Computed values

TaSr2NO3 (Cmcm), -1.2% (010) biaxial strain by MACE-MPA-0 (machine-learned potential) -> volume per atom 15 Å3/atom
FrAgCu2Se2 (C2/m), -2% biaxial strain in the (010) plane by r2SCAN meta-GGA -> lattice parameter along the a axis 9.733 Å, unit-cell edge length b 5.436 Å, cell length c 7.138 Å, mass per unit volume 5.418 g/cm3, average nearest-neighbour interatomic distance 2.542 Å, shortest Se–X distance (X in the first shell) 2.277 Å
WOF3 (Cmcm) by r2SCAN meta-GGA (remark: doubtful: it includes the strain energy of another functional's geometry) -> E_f -2.6 eV per atom
Al5As2P3 (R3m), +0.75% biaxial strain in the (0001) plane by GFN1-xTB (tight binding) -> strain energy 1.077 meV/atom, avg. in-plane stress (+ = tension) 1.050 GPa